MgVO3 [Cmcm], In_{Mg}, 1/6 substitution | WC (remark: doubtful: it includes the strain energy of another functional's geometry) | substitution energy 4.40 eV
MoAl5 [P6_322], Bi_{Mo}, 1/8 substitution | HSE | substitution energy 5.16 eV
Hf2Zr2NbS10 [P3m1], P_{S} (site 4 of 10), 1/30 substitution | rMS-RPBEl (remark: doubtful: it includes the strain energy of another functional's geometry) | substitution energy 2.76 eV
Y2ZnAl [Amm2], Li_{Zn}, 1/6 substitution | HSE | substitution energy 1.02 eV
Ba2SrO3 [Fddd], S_{O} (site 1 of 2), 1/12 substitution | vdW-DF-cx (remark: doubtful: it includes the strain energy of another functional's geometry) | substitution energy 1.92 eV
Ni3In [P6_3/mmc], Al_{In}, 1/6 substitution | PET-OMat-S (machine-learned potential) | substitution energy -1.19 eV
titanium monoxide (TiO) [Pm], N_{O} (site 1 of 9), 1/18 substitution | GGA-PBEsol | substitution energy 1.66 eV
SnGeO4 [Cmmm], Ga_{Ge}, 1/8 substitution | r²SCAN+rVV10 | substitution energy 1.27 eV
Ga8As3Sb5 [Amm2], Se_{Sb} (site 3 of 4), 1/10 substitution | r²SCAN (remark: doubtful) | substitution energy -0.07 eV
NiAuSn6 [C2/m], Pb_{Sn} (site 3 of 4), 1/24 substitution | r²SCAN+rVV10+SOC (remark: doubtful: it includes the strain energy of another functional's geometry) | substitution energy 0.20 eV
Sc4GeTe4 [C2/m], I_{Te} (4-fold site), 1/24 substitution | PET-OMAD-S (machine-learned potential) | substitution energy -0.44 eV
Cu4GaP10 [R3m], Li_{Cu} (6-fold site), 1/8 substitution | GGA-PBEsol | substitution energy -0.47 eV